Compound	Space group	Case	Method	Remark	Result
BiSbSeTe₂	-	nanosheet, parallel bilayer, Te-on-Se stacking	HSE06	doubtful	electron affinity (EA) 4.34 eV
TiWC	No. 156	-	LDA	-	formation energy -0.52 eV atom⁻¹
Ta₂Zr₂Si₃Ge	No. 6	-	MACE-MPA-0 (machine-learned potential)	doubtful: it relaxed to a cell whose proportions differ from the given one's by over 8%	θ_D^el 349.7 K
RuRhCoNi	No. 6	superlattice with a 1 + 1 repeat	SCAN	-	density of electronic states g(E) within roughly 0.4 eV on either side of the Fermi level 1.024 states/eV per atom; electron spin polarization in an energy window around E_F -17.36 %; maximum local spin moment 2.087 μ_B
CdNiO2	P3m1	-	rSCAN	-	total magnetic moment per atom 0.51 μB per atom
MoSSe	-	sheet, two layers, parallel, S over a hollow	vdW-DF-C09	doubtful	ionisation energy 4.62 eV
molybdenum disulphide (MoS₂)	-	nanosheet, 180°-twisted bilayer, S-on-S stacking	HSE03	-	theoretical E_g 1.98 eV
In₃GaAl₂As₆	No. 115	-	PBE+D3	-	CBM effective mass 0.04 m_e
NiClBr	-	nanosheet, double layer, interlayer rotation 180°, Cl at the Ni top site	LDA	doubtful	ionisation energy 5.31 eV
HfSSe	-	nanosheet, 180°-twisted bilayer, S-on-S stacking	rSCAN	doubtful	ionisation energy 6.09 eV
ZrSSe	-	nanosheet, 180°-twisted bilayer, S-on-S stacking	HSEsol	doubtful	ionisation energy 6.32 eV
Co₄NiCu₃	No. 3	-	PBE	-	length of lattice vector a 4.354 Å; b 5.037 Å; c 4.368 Å; calculated density 8.911 g/cm3; average nearest-neighbour interatomic distance 2.464 Å; ∠(a, c) of the conventional cell 109.4 deg
In₂AlGaAs₂Bi₂	No. 25	superlattice with a 2 + 2 repeat	r2SCAN	doubtful: it includes the strain energy of another functional's geometry	formation energy -0.18 eV atom⁻¹
EuCd₂Sb₂	No. 164	-	MACE-MPA-0 (machine-learned potential)	-	average volume per atom 30.2 Å^3/atom
La₆LuSc	No. 25	superlattice with a 1 + 1 repeat	r2SCAN	-	average volume per atom 35.1 Å^3/atom
PdIrCo₄Pt₂	No. 13	superlattice with a 2 + 2 repeat	LDA	-	total magnetic moment per atom 1.01 μB per atom